Simulation summary

When PrNpO2I2 (space group P4mm, tetragonal) is calculated with HSE06 hybrid DFT (remark: 4f levels left out), the computed energy band gap is 3.0 eV.